Simulation summary

clean Si(100)-p(2×2) surface with asymmetric dimers, surface Si atom (bonded to 3 Si, and to O of the adsorbate; 0.3 Å below the adsorbate-free surface's top heavy atom) beside reacted SOCl2 (split into OS (on Si) and 2 × Cl (on Si)), coverage 0.85 per nm² by r2SCAN+rVV10 (remark: other products may be lower) => Si-Si bond length (min) 2.32 Å, maximum Si–Si bond length 2.42 Å, Si–O bond length to the adsorbate 1.68 Å